Simulation summary

## AlMn3Ti4 [P4/mmm, #123]
r2SCAN results
remark: the magnetic order is undecided
largest atom-resolved magnetic moment: 2.90 Bohr magnetons
Js: 0.16 T
abs((N_↑ − N_↓)/(N_↑ + N_↓)) at EF: 49 %
energy change from FM to the most stable non-FM ordering: 3 meV per magnetic atom

## Ru15O32 [Fmmm, #69]
r2SCAN results
magnetic moment: 0.02 μB per atom

## NbOF [P-1]
r2SCAN results
ρ: 5.11 g cm⁻³
energy above the lowest-energy combination of other phases: 50 meV per atom
atomization energy per atom: 6.18 eV/atom

## Co3SiC [Cmcm, #63]
PBEsol results
remark: the magnetic order is undecided
magnetic moment: 0.03 μB per atom